compound  symmetry  theory  lowest optical-branch frequency at the BZ center (negative for an imaginary mode) [cm^-1]
TaLaN2O  Pmc2_1, No. 26  HSE  67.35